Computed values

With r2SCAN, we obtain for an H atom (no metal; nearest O at 2.42 and 2.93 Å; H at 0.748 Å) at an O vacancy holding two H (charge +1; as H2; the missing O was bonded to 1 In, 1 Ga and 1 Zn; nearest metals Ga at 2.0 Å, Zn at 2.0 Å, In at 2.9 Å, Ga at 3.1 Å and Ga at 3.2 Å) in In-Ga-Zn oxide (amorphous, 1:2:1 metal atomic ratio) (remark: a learned potential made the glass; this form is never the stable one in HSE06) a s-orbital spin population in the atom's PAW sphere of 0.001 electrons.
Calculations on an O atom (neighbours Ga at 1.86 Å (which has 4 O), Ga at 1.96 Å (5 O), Zn at 2.09 Å (4 O), In at 2.61 Å (5 O); 3.42 Å from the defect) at an O vacancy holding two H (charge +1; as H2; the missing O was bonded to 2 In and 1 Ga; nearest metals In at 2.1 Å, Ga at 2.3 Å, In at 3.0 Å, Ga at 3.7 Å and Ga at 3.8 Å) in amorphous form of InGaZnO4 with r2SCAN (remark: a learned potential made the glass; it may ionize in a larger cell; this form is never the stable one in HSE06) yield a s-orbital spin population in the atom's PAW sphere of 0.007 electrons and a p component of the local spin magnetization in the PAW sphere of 0.027 electrons.
With HSE06 on r2SCAN geometries, we obtain for an O atom (neighbours Zn at 1.91 Å (which has 3 O), Zn at 1.95 Å (4 O), In at 2.12 Å (6 O); 2.74 Å from the defect) at interstitial H (charge 0; as H on metal; nearest metals Zn at 1.6 Å, Zn at 1.9 Å, In at 2.4 Å, Zn at 3.1 Å and Zn at 3.2 Å) in amorphous In-Zn oxide (In:Zn = 1:1) (remark: a learned potential made the glass; the structure isn't a minimum in HSE06; this form is never the stable one in HSE06) a s-orbital spin population in the atom's PAW sphere of 0.003 electrons and a p component of the local spin magnetization in the PAW sphere of 0.111 electrons.
With LAK on r2SCAN geometries, we obtain for an H atom (neighbours Ga at 1.56 Å (which has 2 O); nearest O at 2.41 and 2.59 Å) at an O vacancy holding one H (charge 0; as H on metal; the missing O was bonded to 3 Ga; nearest metals Ga at 1.1 Å, Ga at 1.8 Å, Ga at 3.0 Å, Ga at 3.5 Å and Ga at 3.7 Å) in amorphous form of Ga2O3 (remark: a learned potential made the glass; this form is never the stable one in HSE06) a s-orbital spin population in the atom's PAW sphere of 0.077 electrons.
With LAK on r2SCAN geometries, we obtain for a Ga atom (neighbours O at 1.81, 1.85 and 1.86 Å; H at 1.57 Å; nearest metal Zn at 3.10 Å; 1.57 Å from the defect) at an O vacancy holding two H (charge +1; as two H on metals; the missing O was bonded to 2 Ga and 2 Zn; nearest metals Ga at 2.0 Å, Zn at 2.0 Å, Zn at 2.3 Å, Ga at 2.4 Å and Ga at 3.3 Å) in amorphous Ga-Zn mixed oxide with a molar Ga-to-Zn ratio of 5:1 (remark: a learned potential made the glass; this form is never the stable one in HSE06) a s-orbital spin population in the atom's PAW sphere of 0.008 electrons, a p component of the local spin magnetization in the PAW sphere of 0.016 electrons and an atomic d spin population ρ_d within the PAW radius of 0.003 electrons.
With r2SCAN, we obtain for a Ga atom (neighbours O at 1.80, 1.84, 1.89 and 1.89 Å; nearest metal Zn at 2.65 Å; 3.98 Å from the defect) at an O vacancy holding one H (charge 0; as H on metal; the missing O was bonded to 4 Zn; nearest metals Zn at 1.8 Å, Zn at 1.8 Å, Zn at 2.2 Å, Zn at 2.7 Å and Zn at 3.3 Å) in amorphous Ga-Zn oxide (Ga:Zn = 1:5) (remark: a learned potential made the glass; it may ionize in a larger cell; this form is never the stable one in HSE06) a s-orbital spin population in the atom's PAW sphere of 0.005 electrons, a p component of the local spin magnetization in the PAW sphere of 0.004 electrons and an atomic d spin population ρ_d within the PAW radius of 0.000 electrons.
Calculations on an O atom (neighbours Ga at 1.86 Å (which has 3 O), In at 2.10 Å (5 O), In at 2.16 Å (5 O); 3.18 Å from the defect) at an O vacancy holding one H (charge 0; as H on metal; the missing O was bonded to 2 In and 1 Ga; nearest metals In at 1.9 Å, In at 2.0 Å, Ga at 2.7 Å, In at 3.4 Å and In at 3.6 Å) in amorphous In-Ga mixed oxide with a molar In-to-Ga ratio of 2:1 with r2SCAN (remark: a learned potential made the glass; it may ionize in a larger cell; this form is never the stable one in HSE06) yield a s-orbital spin population in the atom's PAW sphere of 0.004 electrons and a p component of the local spin magnetization in the PAW sphere of 0.064 electrons.
Calculations on a Zn atom (neighbours O at 1.97, 1.99, 1.99 and 2.04 Å; nearest metal Ga at 2.77 Å; 5.29 Å from the defect) at an O vacancy (charge +1; the missing O was bonded to 2 Ga and 1 Zn; nearest metals Ga at 1.5 Å, Ga at 2.0 Å, Zn at 2.1 Å, Ga at 3.3 Å and Ga at 3.4 Å) in amorphous Ga-Zn oxide (Ga:Zn = 1:1) with r2SCAN (remark: a learned potential made the glass; this form is never the stable one in HSE06) yield a s-orbital spin population in the atom's PAW sphere of 0.003 electrons, a p component of the local spin magnetization in the PAW sphere of 0.002 electrons and an atomic d spin population ρ_d within the PAW radius of 0.001 electrons.
Calculations on a Ga atom (neighbours O at 1.81, 1.81 and 1.83 Å; nearest metal Ga at 2.76 Å; 2.3 Å from the defect) at an O vacancy (charge +1; the missing O was bonded to 4 Ga; nearest metals Ga at 1.9 Å, Ga at 2.3 Å, Ga at 2.3 Å, Ga at 2.4 Å and Ga at 3.2 Å) in amorphous In-Ga mixed oxide with a molar In-to-Ga ratio of 1:2 with LAK on r2SCAN geometries (remark: a learned potential made the glass; this form is never the stable one in HSE06) yield a s-orbital spin population in the atom's PAW sphere of 0.005 electrons, a p component of the local spin magnetization in the PAW sphere of 0.033 electrons and an atomic d spin population ρ_d within the PAW radius of 0.022 electrons.
Calculations on a Zn atom (neighbours O at 1.99, 1.99, 2.07, 2.14 and 2.31 Å; H at 1.80 Å; nearest metal Zn at 2.50 Å; 1.8 Å from the defect) at interstitial H (charge 0; as H on metal; nearest metals Zn at 1.8 Å, Zn at 1.8 Å, Zn at 1.8 Å, In at 2.9 Å and Zn at 3.3 Å) in In-Ga-Zn oxide (amorphous, 5:1:6 metal atomic ratio) with HSE06 on r2SCAN geometries (remark: a learned potential made the glass; the structure isn't a minimum in HSE06; this form is never the stable one in HSE06) yield a s-orbital spin population in the atom's PAW sphere of -0.010 electrons, a p component of the local spin magnetization in the PAW sphere of -0.008 electrons and an atomic d spin population ρ_d within the PAW radius of 0.048 electrons.
With r2SCAN, we obtain for an O atom (neighbours Ga at 1.89 Å (which has 4 O), Zn at 1.90 Å (3 O), Ga at 1.93 Å (4 O); 2.42 Å from the defect) at an O vacancy (charge +1; the missing O was bonded to 1 In, 2 Ga and 1 Zn; nearest metals Ga at 1.8 Å, Ga at 1.9 Å, In at 2.2 Å, Zn at 2.2 Å and In at 3.7 Å) in amorphous In-Ga-Zn oxide (In:Ga:Zn = 2:1:1) (remark: a learned potential made the glass; this form is never the stable one in HSE06) a s-orbital spin population in the atom's PAW sphere of 0.006 electrons and a p component of the local spin magnetization in the PAW sphere of 0.041 electrons.
Calculations on an O atom (neighbours Ga at 1.83 Å (which has 3 O), Zn at 1.94 Å (4 O), Zn at 1.99 Å (4 O), In at 2.53 Å (5 O); 2.96 Å from the defect) at an O vacancy (charge +1; the missing O was bonded to 1 Ga and 2 Zn; nearest metals Ga at 1.7 Å, Zn at 1.9 Å, Zn at 2.8 Å, Ga at 3.3 Å and Zn at 3.4 Å) in In-Ga-Zn oxide (amorphous, 1:1:4 metal atomic ratio) with r2SCAN (remark: a learned potential made the glass; this form is never the stable one in HSE06) yield a s-orbital spin population in the atom's PAW sphere of 0.003 electrons and a p component of the local spin magnetization in the PAW sphere of 0.059 electrons.
Calculations on a Ga atom (neighbours O at 1.84, 1.86, 1.86 and 1.90 Å; nearest metal Ga at 3.04 Å; 5.3 Å from the defect) at an O vacancy holding one H (charge 0; as H on metal; the missing O was bonded to 3 Ga; nearest metals Ga at 1.8 Å, Ga at 1.8 Å, Ga at 2.4 Å, Ga at 3.4 Å and Ga at 3.5 Å) in amorphous In-Ga oxide (In:Ga = 1:5) with HSE06 on r2SCAN geometries (remark: a learned potential made the glass; this form is never the stable one in HSE06) yield a s-orbital spin population in the atom's PAW sphere of 0.005 electrons, a p component of the local spin magnetization in the PAW sphere of 0.006 electrons and an atomic d spin population ρ_d within the PAW radius of 0.001 electrons.
With LAK on r2SCAN geometries, we obtain for an In atom (neighbours O at 2.04, 2.11, 2.13, 2.16 and 2.21 Å; nearest metal Ga at 2.99 Å; 4.44 Å from the defect) at an O vacancy (charge +1; the missing O was bonded to 2 Ga and 1 Zn; nearest metals Ga at 1.6 Å, Ga at 2.0 Å, Zn at 2.3 Å, Zn at 3.5 Å and Ga at 3.6 Å) in In-Ga-Zn oxide (amorphous, 1:1:2 metal atomic ratio) (remark: a learned potential made the glass; this form is never the stable one in HSE06) a s-orbital spin population in the atom's PAW sphere of 0.002 electrons, a p component of the local spin magnetization in the PAW sphere of 0.000 electrons and an atomic d spin population ρ_d within the PAW radius of 0.000 electrons.
Calculations on an O atom (neighbours Ga at 1.84 Å (which has 4 O), Zn at 1.96 Å (4 O), Zn at 2.01 Å (4 O); H at 2.17 Å; 2.17 Å from the defect) at interstitial H (charge 0; as H on metal; nearest metals Zn at 1.8 Å, Zn at 2.3 Å, Zn at 2.4 Å, Ga at 2.7 Å and Ga at 2.8 Å) in amorphous Ga-Zn mixed oxide with a molar Ga-to-Zn ratio of 1:2 with r2SCAN (remark: a learned potential made the glass; the structure isn't a minimum in HSE06; this form is never the stable one in HSE06) yield a s-orbital spin population in the atom's PAW sphere of 0.008 electrons and a p component of the local spin magnetization in the PAW sphere of 0.170 electrons.
Calculations on an In atom (neighbours O at 2.09, 2.17, 2.18, 2.22, 2.23 and 2.30 Å; nearest metal In at 3.22 Å; 7.03 Å from the defect) at an O vacancy holding one H (charge 0; as H on metal; the missing O was bonded to 2 In and 2 Ga; nearest metals Ga at 2.0 Å, In at 2.3 Å, Ga at 2.4 Å, In at 2.4 Å and Ga at 3.4 Å) in amorphous In-Ga mixed oxide with a molar In-to-Ga ratio of 3:1 with r2SCAN (remark: a learned potential made the glass; it may ionize in a larger cell; this form is never the stable one in HSE06) yield a s-orbital spin population in the atom's PAW sphere of 0.002 electrons, a p component of the local spin magnetization in the PAW sphere of 0.000 electrons and an atomic d spin population ρ_d within the PAW radius of 0.000 electrons.
With HSE06 on r2SCAN geometries, we obtain for a Zn atom (neighbours O at 1.89, 1.92 and 2.11 Å; nearest metal Ga at 3.00 Å; 2.21 Å from the defect) at an O vacancy holding one H (charge 0; as H on metal; the missing O was bonded to 2 Ga and 1 Zn; nearest metals Ga at 1.7 Å, Ga at 2.0 Å, Zn at 2.2 Å, Ga at 3.3 Å and Ga at 3.3 Å) in In-Ga-Zn oxide (amorphous, 1:4:1 metal atomic ratio) (remark: a learned potential made the glass; it may ionize in a larger cell; this form is never the stable one in HSE06) a s-orbital spin population in the atom's PAW sphere of 0.018 electrons, a p component of the local spin magnetization in the PAW sphere of 0.017 electrons and an atomic d spin population ρ_d within the PAW radius of 0.012 electrons.
With r2SCAN, we obtain for a Zn atom (neighbours O at 1.91, 1.92, 2.06 and 2.29 Å; nearest metal Ga at 2.95 Å; 4.7 Å from the defect) at an O vacancy (charge +1; the missing O was bonded to 1 Ga and 3 Zn; nearest metals Ga at 1.8 Å, Zn at 1.9 Å, Zn at 2.3 Å, Zn at 2.7 Å and Zn at 3.0 Å) in In-Ga-Zn oxide (amorphous, 1:3:6 metal atomic ratio) (remark: a learned potential made the glass; this form is never the stable one in HSE06) a s-orbital spin population in the atom's PAW sphere of 0.003 electrons, a p component of the local spin magnetization in the PAW sphere of 0.002 electrons and an atomic d spin population ρ_d within the PAW radius of 0.001 electrons.
Calculations on a Ga atom (neighbours O at 1.78, 1.84, 1.85 and 1.87 Å; nearest metal Zn at 2.70 Å; 2.51 Å from the defect) at interstitial H (charge 0; as H on metal; nearest metals Zn at 1.8 Å, Zn at 2.3 Å, Zn at 2.3 Å, Ga at 2.3 Å and Ga at 2.5 Å) in In-Ga-Zn oxide (amorphous, 4:1:1 metal atomic ratio) with r2SCAN (remark: a learned potential made the glass; the structure isn't a minimum in HSE06; this form is never the stable one in HSE06) yield a s-orbital spin population in the atom's PAW sphere of -0.002 electrons, a p component of the local spin magnetization in the PAW sphere of -0.004 electrons and an atomic d spin population ρ_d within the PAW radius of -0.001 electrons.
Calculations on an O atom (neighbours Ga at 1.81 Å (which has 3 O), In at 2.07 Å (5 O), In at 2.17 Å (6 O); 2.75 Å from the defect) at an O vacancy (charge +1; the missing O was bonded to 2 Ga and 1 Zn; nearest metals Ga at 1.7 Å, Ga at 1.8 Å, Zn at 2.0 Å, Ga at 2.7 Å and Zn at 3.4 Å) in In-Ga-Zn oxide (amorphous, 1:3:2 metal atomic ratio) with HSE06 on r2SCAN geometries (remark: a learned potential made the glass; this form is never the stable one in HSE06) yield a s-orbital spin population in the atom's PAW sphere of 0.004 electrons and a p component of the local spin magnetization in the PAW sphere of 0.039 electrons.
With LAK on r2SCAN geometries, we obtain for an O atom (neighbours Ga at 1.82 Å (which has 4 O), Zn at 2.02 Å (4 O), In at 2.12 Å (5 O); 2.85 Å from the defect) at an O vacancy (charge +1; the missing O was bonded to 1 In, 1 Ga and 2 Zn; nearest metals Zn at 2.1 Å, Zn at 2.1 Å, In at 2.5 Å, Ga at 2.9 Å and Ga at 3.2 Å) in amorphous In-Ga-Zn oxide (In:Ga:Zn = 3:1:2) (remark: a learned potential made the glass; it may ionize in a larger cell; this form is never the stable one in HSE06) a s-orbital spin population in the atom's PAW sphere of 0.004 electrons and a p component of the local spin magnetization in the PAW sphere of 0.024 electrons.
Calculations on an In atom (neighbours O at 2.05, 2.15, 2.17, 2.17 and 2.25 Å; nearest metal Ga at 3.09 Å; 4.56 Å from the defect) at an O vacancy (charge +1; the missing O was bonded to 2 In and 1 Ga; nearest metals Ga at 2.0 Å, In at 2.3 Å, In at 2.7 Å, Zn at 3.6 Å and Ga at 3.8 Å) in In-Ga-Zn oxide (amorphous, 10:1:1 metal atomic ratio) with r2SCAN (remark: a learned potential made the glass; this form is never the stable one in HSE06) yield a s-orbital spin population in the atom's PAW sphere of 0.006 electrons, a p component of the local spin magnetization in the PAW sphere of 0.002 electrons and an atomic d spin population ρ_d within the PAW radius of 0.000 electrons.
Calculations on an O atom (neighbours Ga at 1.85 Å (which has 5 O), Ga at 1.90 Å (4 O), Ga at 1.93 Å (3 O); 3.27 Å from the defect) at an O vacancy (charge +1; the missing O was bonded to 3 Ga; nearest metals Ga at 1.7 Å, Ga at 2.4 Å, Zn at 3.3 Å, Zn at 3.4 Å and Ga at 3.5 Å) in amorphous Ga-Zn oxide (Ga:Zn = 2:1) with r2SCAN (remark: a learned potential made the glass; this form is never the stable one in HSE06) yield a s-orbital spin population in the atom's PAW sphere of 0.007 electrons and a p component of the local spin magnetization in the PAW sphere of 0.052 electrons.